compound & space group & system & theory & remark & result \\
\hline
m-hafnia & - & Au-on-Hf substitution ($\mathrm{Au_{Hf}}$), most stable configuration of each charge state & hybrid DFT (HSE06) & the supercell may bias an open shell's anisotropy; not checked against measurements & dΔE_f/dε for (001) in-plane biaxial strain (positive in tension), q = +2, ε$_F$ = 0 at the VBM 90 meV/%; strain derivative of the defect formation energy under uniaxial tension along [100], charge state +2, Fermi level at the VBM 65 meV/% \\
sapphire (aluminum oxide) & - & vacancy–F defect pair ($\mathrm{V_{Al}}$–$\mathrm{F_{O}}$), most stable configuration of each charge state & DD-r2SCAN & the supercell may bias an open shell's anisotropy; not checked against measurements & slope of the defect formation energy versus biaxial strain in the (001) plane (tensile positive) for charge state 0 -72 meV/%; minimum ∂E$_{form}$/∂ε over orientations, uniaxial tension along [100] with lateral relaxation, charge state 0 -37 meV/%; maximum ∂E$_{form}$/∂ε over orientations, uniaxial tension along [100] with lateral relaxation, charge state 0 -11 meV/% \\
α-quartz silica & P3$_2$21, trigonal & Cu–C defect pair ($\mathrm{Cu_{i}}$–$\mathrm{C_{Si}}$), most stable configuration of each charge state & hybrid DFT (HSE06) & the supercell may bias an open shell's anisotropy; not checked against measurements & slope of the defect formation energy versus biaxial strain in the (001) plane (tensile positive) for charge state 0 -186 meV/%; minimum ∂E$_{form}$/∂ε over orientations, uniaxial tension along [100] with lateral relaxation, charge state 0 -103 meV/%; maximum ∂E$_{form}$/∂ε over orientations, uniaxial tension along [100] with lateral relaxation, charge state 0 -62 meV/% \\
IGZO (InGaZnO$_4$) & P2/m, monoclinic & Zn–Hf defect pair ($\mathrm{Zn_{Ga}}$–$\mathrm{Hf_{In}}$), cation-ordered structure, lowest-energy configuration for each charge state & DD-r2SCAN & the supercell may bias an open shell's anisotropy; not checked against measurements & dΔE_f/dε for (001) in-plane biaxial strain (positive in tension), q = +1, ε$_F$ = 0 at the VBM 16 meV/%; strain derivative of the defect formation energy under uniaxial tension along [100], charge state +1, Fermi level at the VBM -15 meV/% \\